Calculated properties

When the reaction TiCl3* → TiCl2* + Cl* (further dissociation; following TiCl4 → TiCl3* + Cl*; the grafted Ti is bonded to two O of the surface) on bare monoclinic HfO2(-111) (1.31 nm² simulation cell) is calculated with r2SCAN+rVV10, the zero-point correction to the activation barrier is -0.01 eV and the zero-point correction to the reaction energy is 0.00 eV.
When the etch step (*O)SiF3 + HF(g) → *OH + SiF4(g) (HF breaking the last Si-O back bond; once the site has reacted with 2 HF) on α-cristobalite SiO2(101) with 4.9 × 10¹⁴ NH2 cm⁻² (lateral cell size: 1.63 nm²) is calculated with transition-state theory on HSE06-D3(BJ)//r2SCAN+rVV10 with a CCSD(T) cluster correction (remark: r2SCAN+rVV10 missed its lab check on barriers; the surface is metastable, as it has a lower form), the log10 of the rate of crossing the barrier in s⁻¹ (from the gas at 1 Torr, per free site, 250 °C) is -4.5, the log10 of the rate of crossing the barrier in s⁻¹ (from the gas at 1 Torr, per free site, 600 °C) is -1.9, the log10 of the rate constant of crossing the barrier in s⁻¹ (from the adsorbed state, 25 °C) is -10.7, the log10 of the rate constant of crossing the barrier in s⁻¹ (from the adsorbed state, 250 °C) is -0.8 and the log10 of the rate constant of crossing the barrier in s⁻¹ (from the adsorbed state, 600 °C) is 4.5.